Task: estimate the HSE12s+SOC result for a (100) film of TiGeO4 (about 9 Å thick (on the ordered crystal's own axes), with Sn for the outermost Ti).
Answer: VBM depth below vacuum 7.89 eV